We ran HSE on ZrS2Br2 (space group C2/m, monoclinic) and found that its theoretical least direct gap is 2.34 eV.
When MgMnSe2 (space group I-42d, tetragonal) is calculated with HSE, the theoretical least direct gap is 3.49 eV.